Computed values

According to r²SCAN, orthorhombic Sr$_{2}$InAlO$_{5}$ [Cmc2$_{1}$] has a heat of formation of -2.77 eV per atom.
According to r²SCAN+rVV10, triclinic C$_{16}$H$_{10}$O$_{4}$ [P$\bar{1}$] has a heat of formation of -0.18 eV per atom.
According to r²SCAN, monoclinic KPuVO$_{5}$ [C2/c] has a heat of formation of -2.88 eV per atom.
According to r²SCAN, rhombohedral CaAu$_{4}$In$_{2}$Al [R$\bar{3}$m] has a heat of formation of -0.44 eV per atom.
According to r²SCAN, orthorhombic LaAu [Cmcm] has a heat of formation of -0.90 eV per atom.
At the r²SCAN level, triclinic AcHgH$_{2}$F$_{8}$ [P$\bar{1}$] shows a heat of formation of -2.43 eV per atom.
According to r²SCAN+rVV10, monoclinic La$_{5}$SbTe$_{5}$ [C2/m] has a heat of formation of -1.79 eV per atom.
According to r²SCAN, hexagonal ZrFeSn [P$\bar{6}$2m] has a heat of formation of -0.26 eV per atom.
At the r²SCAN+U level, tetragonal Ca$_{2}$Mn$_{2}$Si$_{3}$O$_{12}$ [I4$_{1}$/acd] shows a heat of formation of -2.78 eV per atom.
According to r²SCAN, monoclinic Y$_{4}$RuBi [C2/c] has a heat of formation of -0.54 eV per atom.
According to r²SCAN, orthorhombic MnAu$_{2}$ [Pnma] has a heat of formation of -0.25 eV per atom.
At the r²SCAN level, tetragonal Sr$_{2}$MgCu$_{3}$Ga$_{4}$ [P$\bar{4}$m2] shows a heat of formation of -0.30 eV per atom.
At the r²SCAN+rVV10 level, rhombohedral Pb$_{2}$DyUS$_{6}$ [R3] shows a heat of formation of -1.38 eV per atom.
At the r²SCAN level, hexagonal ScZrCS [P6$_{3}$mc] shows a heat of formation of -1.54 eV per atom.
According to r²SCAN, orthorhombic ScFe$_{2}$CP [Cmcm] has a heat of formation of -0.60 eV per atom.
According to r²SCAN, half-Heusler ZrPdPb has a heat of formation of -0.64 eV per atom.